compound	system	method	N(E) within ~0.4 eV of EF [states/eV per atom]
fcc zirconium	titanium at a substitutional site, 1 in 27	HSE03	1.283